| compound | space group | method | formation energy [eV/atom] |
|---|---|---|---|
| hafnium tungsten oxide (HfWO<sub>4</sub>) | P2<sub>1</sub> | DFT (r2SCAN) | -2.78 |
| GaAlAsSb | R3m | PBE+D3 | -0.25 |